DFT results

Mo₃S₂SeTe₃ in Cm, Fe_Mo center (next to 1 S, 2 Se and 3 Te), 1 in every 15 substituted; r²SCAN+rVV10; lattice parameter a: 13.59 Å; unit-cell parameter b: 3.372 Å; lattice parameter c: 10.99 Å; mean distance between the dopant and its 6 nearest neighbours: 2.526 Å; volumetric strain based on volume per atom: -0.397 %
CsCl-type ErZn; SOGGA; net magnetization: 1.20 μB/atom